DFT results

B2H6 adsorbed at the bare (100) face of cubic TaN, distorted (coverage 0.65 per nm², reacted: 1 of its B on 1 N and 1 Ta, 2 of its H on 1 Ta, 1 of its B on 1 Ta, rearranged, and in the adsorbate 1 B-H bond opened) was studied in rev-vdW-DF2 (remark: the same calculation in r2SCAN+rVV10 missed its lab check; the thin slab distorts; the surface is metastable, as it has a lower form; other products may be lower), where its adsorption energy with surface reaction, referenced to the gas-phase molecule (exothermic negative) equals -1.64 eV.
Within RPBE-D3//r2SCAN+rVV10, BuPO3H2 adsorbed on Si0.5Ge0.5(100)-(2×1), with one H on each dimer atom (coverage 0.41 per nm², intact) (remark: not checked against measurements; one random arrangement of the alloy; at best metastable, as a reacted form is lower in r2SCAN+rVV10) is found to have an electronic adsorption energy ΔE_ads, exothermic negative of -0.62 eV.